Simulation summary

DD-PBE0 + transition-state theory with r2SCAN prefactors run on oxygen vacancy in amorphous In–Ga–Zn–O (In:Ga:Zn = 4:2:3), S1 (168-atom structural model) (remark: a learned potential made the glass; not checked against measurements) finished: log10 of the frequency factor D_0 for diffusion in cm²/s, charge +2, 100–400 °C = 0.1